MACE-MPA-0 (machine-learned potential) predicts that ordered Sn0.75Si0.25O2 in P2/m, monoclinic has a shear modulus (Hill average) of 98.65 GPa, a Young's modulus (Hill average) of 253.5 GPa, a Poisson's ratio (Hill average) of 0.285, a longitudinal speed of sound in a polycrystal of 7.257 km/s, a transverse speed of sound in a polycrystal of 3.980 km/s and an elastic Debye temperature of 587.3 K.